Computed values

According to PET-OMat-S (machine-learned potential), Ga<sub>2</sub>Al<sub>2</sub>As<sub>3</sub>Sb in R3m has a lowest zone-center optical phonon frequency (negative if imaginary) of 46.78 1/cm.

According to MACE-MPA-0 (machine-learned potential), CoAuAs<sub>2</sub>S<sub>2</sub> in P2<sub>1</sub> has a lowest zone-center optical phonon frequency (negative if imaginary) of 82.99 1/cm.

At the PBEsol level, NbSi<sub>3</sub>C<sub>4</sub> in P3m1 shows a lowest zone-center optical phonon frequency (negative if imaginary) of 88.40 1/cm.

At the rVV10 level, ordered InSe<sub>0.5</sub>S<sub>0.5</sub> in P6<sub>3</sub>mc shows a lowest zone-center optical phonon frequency (negative if imaginary) of 17.88 1/cm.

At the SevenNet-0 (machine-learned potential) level, PbCdSeTe in R3m shows a lowest zone-center optical phonon frequency (negative if imaginary) of 46.53 1/cm.

According to PBE, Mg<sub>3</sub>NP in Pnma has a lowest zone-center optical phonon frequency (negative if imaginary) of 60.02 1/cm and a relative permittivity ε<sub>r</sub> (electronic contribution, averaged over directions) of 8.867.

At the PBE level, ordered In<sub>0.2</sub>Al<sub>0.8</sub> in I4/mmm shows a lowest zone-center optical phonon frequency (negative if imaginary) of 28.73 1/cm.

At the SevenNet-l3i5 (machine-learned potential) level, ZrWC in P3m1 shows a lowest zone-center optical phonon frequency (negative if imaginary) of 135.8 1/cm.

At the PET-OMAD-S+D3(BJ) (machine-learned potential) level, BiSbSe<sub>2</sub>Te in R3m shows a lowest zone-center optical phonon frequency (negative if imaginary) of 53.27 1/cm.

At the PBEsol level, RbFe<sub>2</sub>Bi<sub>2</sub> in I4/mmm shows a lowest zone-center optical phonon frequency (negative if imaginary) of 58.33 1/cm.

According to PET-MAD-S 1.6 (machine-learned potential), Cd2Zn3S4Se in R3m has a lowest zone-center optical phonon frequency (negative if imaginary) of 31.31 1/cm.

At the MACE-MPA-0 (machine-learned potential) level, Ti<sub>2</sub>HfCN<sub>2</sub> in P-3m1 shows a lowest zone-center optical phonon frequency (negative if imaginary) of 120.1 1/cm.

At the MACE-MPA-0 (machine-learned potential) level, HgZrS3 in R-3c shows a lowest zone-center optical phonon frequency (negative if imaginary) of -37.10 1/cm.

According to PBEsol, InGa<sub>2</sub>Al<sub>2</sub>P<sub>5</sub> in Imm2 has a lowest zone-center optical phonon frequency (negative if imaginary) of 62.85 1/cm, a relative permittivity ε<sub>r</sub> (electronic contribution, averaged over directions) of 9.740 and a n<sub>avg</sub> (long-wavelength limit, mean over directions) of 3.121.

At the PET-OMat-S (machine-learned potential) level, Hf<sub>3</sub>C<sub>2</sub>N in I4/mmm shows a lowest zone-center optical phonon frequency (negative if imaginary) of 131.7 1/cm.

According to Stillinger-Weber (force field), Cd<sub>2</sub>Hg<sub>2</sub>ZnS<sub>5</sub> in Imm2 has a lowest zone-center optical phonon frequency (negative if imaginary) of 44.24 1/cm.

According to PET-OMat-S (machine-learned potential), Na<sub>2</sub>CdSnSe<sub>4</sub> in C2/m has a lowest zone-center optical phonon frequency (negative if imaginary) of 58.98 1/cm.

According to PET-OMat-S (machine-learned potential), IrNiGaBi in Pmn2<sub>1</sub> has a lowest zone-center optical phonon frequency (negative if imaginary) of 45.16 1/cm.

According to Stillinger-Weber (force field), Hg<sub>2</sub>Zn<sub>3</sub>S<sub>4</sub>Se in Imm2 has a lowest zone-center optical phonon frequency (negative if imaginary) of 42.52 1/cm.

At the PET-OMat-S (machine-learned potential) level, TiPdSi<sub>2</sub> in Pmn2<sub>1</sub> shows a lowest zone-center optical phonon frequency (negative if imaginary) of 100.2 1/cm.

According to PBEsol, TaSiC<sub>2</sub> in P6<sub>3</sub>mc has a lowest zone-center optical phonon frequency (negative if imaginary) of 54.10 1/cm.

At the PBE level, PdNiGeSi in Pmn21 shows a lowest zone-center optical phonon frequency (negative if imaginary) of 94.04 1/cm.

According to SevenNet-l3i5 (machine-learned potential), Al2B2As3Sb in Cm has a lowest zone-center optical phonon frequency (negative if imaginary) of 66.78 1/cm.

According to PET-OMat-S (machine-learned potential), NiAgIn3 in P3m1 has a lowest zone-center optical phonon frequency (negative if imaginary) of 67.93 1/cm.

According to MACE-MPA-0 (machine-learned potential), Sc2In2AlN5 in C2/m has a lowest zone-center optical phonon frequency (negative if imaginary) of 95.06 1/cm.

At the PBEsol level, CsRbCu<sub>2</sub>O<sub>4</sub> in Amm2 shows a lowest zone-center optical phonon frequency (negative if imaginary) of 59.91 1/cm.

At the MACE-MPA-0 (machine-learned potential) level, NbW<sub>2</sub>Mo<sub>3</sub> in C2/m shows a lowest zone-center optical phonon frequency (negative if imaginary) of 129.1 1/cm.

According to PET-OMAD-S (machine-learned potential), Ta<sub>2</sub>WMo<sub>2</sub> in Fmmm has a lowest zone-center optical phonon frequency (negative if imaginary) of 65.49 1/cm.

At the PBEsol level, Li4BaN2 in I41/amd shows a lowest zone-center optical phonon frequency (negative if imaginary) of 57.03 1/cm.

According to MEAM (force field), CrNi<sub>3</sub> in P-6m2 has a lowest zone-center optical phonon frequency (negative if imaginary) of 98.47 1/cm.

According to PET-OMat-S+D3(BJ) (machine-learned potential), SnPt<sub>3</sub>S<sub>8</sub> in P-3m1 has a lowest zone-center optical phonon frequency (negative if imaginary) of 98.58 1/cm.

According to PBE, Rb<sub>2</sub>KScH<sub>6</sub> in Fm-3m has a lowest zone-center optical phonon frequency (negative if imaginary) of -103.1 1/cm, a relative permittivity ε<sub>r</sub> (electronic contribution, averaged over directions) of 3.013, a n<sub>avg</sub> (long-wavelength limit, mean over directions) of 1.736 and a refractive index difference n<sub>e</sub> − n<sub>o</sub> of 0.000.